First-principles data

orthorhombic Fe5Co(010) surface (#65), 8.0 Å film | PBE | D(E) averaged from about 0.2 eV below to about 0.2 eV above EF: 0.971 states/eV per atom | spin polarization ratio near the Fermi energy: -33.14 % | highest spin magnetic moment among all atomic sites: 2.757 Bohr magnetons
monoclinic Co3Al4(010) surface (#8), 4.1 Å film | PBEsol | D(E) averaged from about 0.2 eV below to about 0.2 eV above EF: 1.330 states/eV per atom